DFT results

When the (010) surface of TiGeO4 in Cmmm (9.6 Å thin film) is calculated with LDA (remark: doubtful: it includes the strain energy of another functional's geometry), the γ_surf is 1.4 J/m².

When the (11-20) surface of AgInTe2 in R3m (4.7 Å thin film) is calculated with WC, the ionization potential (IP) is 5.4 eV.

We ran HSE06@PBE on Ca3In2As4 in Pnnm and found that its calculated Eg (direct) is 0.825 eV.

When a (10-10) film of GaN (thickness ~8 Å, In replacing the outermost Ga atoms) is calculated with SCAN, the ionization potential (IP) is 5.0 eV.

When the (110) surface of cubic CdS in F-43m (6.2 Å thin film) is calculated with HSE06@PBE, the CBM depth below vacuum is 3.8 eV. In experiments on CdS (P63mc), the electron affinity is 4.5 eV (approximate value).

We ran PBEsol on ZnSiO3 in C2/m and found that its a is 11.32 angstrom, its cell parameter along the b axis is 2.797 angstrom, its lattice parameter c is 5.952 angstrom, its mass density is 5.092 g cm⁻³, its average nearest-neighbour interatomic distance is 1.806 angstrom and its angle between the a and c axes of the conventional cell is 101.8 degrees. As measured, ZnSiO3 (ilmenite, R-3) has a density of 5.253 g/cm³ (X-ray density, powder X-ray diffraction).

We ran PET-OMat-S+D3(BJ) (machine-learned potential) on a sheet of MoSTe in R3m (1 layer) and found that its enthalpy of formation is -0.5 eV per atom.

We ran PBE on the Te_I defect in KNaI2 in R-3m (1 out of 14) and found that its net μ_spin per cell is 1 Bohr magnetons and its highest spin magnetic moment among all atomic sites is 0.324 Bohr magnetons.

When a sheet of GeBi2Te4 (+3% in-plane biaxial strain) is calculated with HSE06 (remark: doubtful: the step to a band edge, which was taken from another method's bands, may not hold here), the calculated largest spacing between adjacent energy levels near the Fermi level is 0.336 eV and the calculated occupied-unoccupied gap is 0.336 eV.

When the (11-20) surface of Sn2CGe in R3m (4.0 Å film) is calculated with RPBE, the ionization potential (IP) is 4.4 eV.

When TiSSe in P3m1 is calculated with LDA, the volume per atom is 19 A^3/atom.

We ran MACE-MPA-0 (machine-learned potential) on the V_Si^{0} defect (site 6 of 6) in SiGe in Cm (Si-rich limit, 36-atom supercell) and found that its formation enthalpy is 2.2 eV.

When M'-YTaO4 in P2/c is calculated with LDA, the mean bond length at the Y site for 8-fold coordination is 2.329 angstrom.

When the (11-20) surface of PtAs in P63/mmc (3.9 Å thin film) is calculated with PBEsol, the calculated energy band gap is 0.0 eV.

We ran SCAN on the V_H^{0} defect in a sheet of LiOH (cell size N_atoms = 24) and found that its net μ_spin per cell is 1 Bohr magnetons and its highest spin magnetic moment among all atomic sites is 0.732 Bohr magnetons.

We ran HSE06 on rock-salt MgS in Fm-3m and found that its calculated largest spacing between adjacent energy levels near the Fermi level is 3.798 eV and its calculated occupied-unoccupied gap is 3.798 eV.

We ran revPBE on ScInAlN3 in P3m1 and found that its calculated energy band gap is 1.7 eV.

We ran PET-MAD-S 1.6 (machine-learned potential) on the (11-20) surface of Sc3InN4 in R-3m (6.4 Å thin film) and found that its γ_surf is 2.5 J/m².

When the (11-20) surface of NiCoSi4 in R-3m (7.6 Å thin film) is calculated with PBE, the γ_surf is 1.5 J/m².

We ran AM05 on the I_Te defect in TeS3 in Im-3m (1 out of 8) (remark: doubtful: it includes the strain energy of another functional's geometry) and found that its substitutional energy is 0.7 eV.

We ran PBE on TiNb5CrWC4 in Pm and found that its N(E) within ~0.4 eV of EF is 0.512 states/eV per atom.

When the (001) surface of C54 TiSi2 (6.4 Å thin film) is calculated with PBEsol, the γ_surf is 2.2 J/m².

When the Mn_Mo defect (next to 4 Mo and 4 W) in WMo2 in C2/m (1 out of 24) is calculated with r²SCAN, the N(E) within ~0.4 eV of EF is 0.541 states/eV per atom, the degree of spin polarisation around EF is 5.52 %, the net μ_spin per cell is 2.913 Bohr magnetons and the highest spin magnetic moment among all atomic sites is 3.118 Bohr magnetons.

We ran LDA on the (110) surface of Pb6S3SeTe2 in P2/m (3.8 Å thin film) and found that its ionization potential (IP) is 4.3 eV.

When GeSi2C2Sn in P3m1 is calculated with MACE-MPA-0 (machine-learned potential), the volume per atom is 16 A^3/atom.

When HfZrO4 in Pc is calculated with PBE, the calculated largest spacing between adjacent energy levels near the Fermi level is 4.098 eV and the calculated occupied-unoccupied gap is 4.098 eV.

We ran PBE on the (11-20) surface of Ge3Si in R3m (film thickness: 12.0 Å, termination: H) and found that its ionization potential (IP) is 4.4 eV.

We ran LAK on the (11-20) surface of alpha-GeTe (8.4 Å thin film) and found that its calculated energy band gap is 0.8 eV. As measured, bulk GeTe (R3m) has an optical gap of 0.5 eV.

We ran PBEsol on the (11-20) surface of TaNbC2 in R-3m (7.9 Å thin film) and found that its N(E) within ~0.2 eV of EF is 0.516 states/eV per atom.

We ran optB86b-vdW on BTaO4 in I41/amd (remark: doubtful: it includes the strain energy of another functional's geometry) and found that its enthalpy of formation is -2.9 eV per atom.

We ran revPBE on the (001) surface of W4GaS8 in F-43m (9.8 Å film) (remark: doubtful: it includes the strain energy of another functional's geometry) and found that its γ_surf is 0.3 J/m².

We ran PBE on a neutral Se vacancy (next to 3 W) in TaWSe4 in P-6m2 (24-atom cell) (remark: doubtful) and found that its N(E) within ~0.4 eV of EF is 0.434 states/eV per atom.